Crystal & Space group & Case & Method & Remark & Result \\
\hline
amorphous phase of In-Ga-Zn-O with 5:1:3 cation stoichiometry & - & Ga atom (neighbours O at 1.84, 1.90, 1.90, 2.03 and 2.06 Å; nearest metal In at 3.00 Å), defect-free, quenched sample 3 & LAK ΔSCF on r2SCAN geometries & not checked against measurements; a learned potential made the glass & core-level Ga 2p binding-energy shift (relative to its element's mean in the defect-free film) 0.23 eV \\
amorphous SiO$_{2}$ with 4.1 OH per 100 Å² of surface & - & reaction [C5H12O2Si]H* + RuO4 → [C5H12O2Si]ORuO2(OH)* at a full inhibitor layer of trimethoxy(propyl)silane (bound by Si(nPr)(OMe)3 + H* → SiC5H13O2* + CH4O; 2.8 per nm²), less one molecule per cell,, 1.45 nm² cell & r2SCAN+rVV10 & not checked against measurements; one patch of a glass that a learned potential made; the slab has a lower form & transition-state energy (relative to the separated reactants) 0.26 eV; activation barrier (from the adsorbed state) 0.95 eV; reaction energy (from the separated reactants to the adsorbed products) -1.74 eV \\
one Mo atom on free-standing monolayer h-BN with a 21.8° tilt boundary of pentagons and heptagons, with B-B bonds & - & - & rev-vdW-DF2 on r2SCAN+rVV10 geometries & not checked against measurements; assumes that the spin changes freely & barrier to pass through the sheet from where it lands (from above) 2.36 eV; barrier to pass through the sheet from where it lands (from below) 2.16 eV \\
monoclinic zirconia & P2$_{1}$/c & Zr-site Si, charge 0, C1 symmetry, local vibrational mode: the highest of 3, mainly a stretch of O-Si & HSE06 at r2SCAN's lattice & its lab check passed, but had no case like this; the structure may be metastable in r2SCAN & harmonic wavenumber 919 cm-1 \\
silicon carbide (SiC) & P6$_{3}$mc & single Shockley fault with Zhdanov notation (3,1) on (0001), 4H polytype, Zhdanov numbers counted towards the Si face, under 2% compressive biaxial strain in the plane & HSE06 on r2SCAN geometries & not checked against measurements & fault energy 15.6 mJ/m² \\
pristine (100) surface of TiN & - & reaction [C4H9S]* + Mo(PhEt)2 → [C4H9S]Mo(PhEt)* + PhEt (Mo(PhEt)2 = bis(ethylbenzene)molybdenum) at a full inhibitor layer of butanethiol (bound by BuSH → C4H9S* + ½ H2; 5.6 per nm²), 1.78 nm² cell & rev-vdW-DF2//r2SCAN+rVV10 & not checked against measurements; from a constrained structure, not a true saddle; its electronic state is in doubt; the reference layer relaxed to a lower form & activation barrier (from the adsorbed state) 6.52 eV \\
Cu at the (11-24)[1-100] symmetric tilt grain boundary in hcp Ru & - & 1.55 solute atoms per nm² & r2SCAN & this method missed its lab check & segregation energy from its most stable site in bulk Ru (negative if bound) (most stable site) -0.60 eV \\
manganese at the Σ9 (114)[1-10] symmetric tilt grain boundary in bcc molybdenum & - & one solute atom per 0.84 nm² & RPBE & only its sign in r2SCAN was checked against measurements & Rice-Wang change in the work of separation per solute atom (negative if embrittling) (solute at its most stable site on either fracture surface) -0.02 eV \\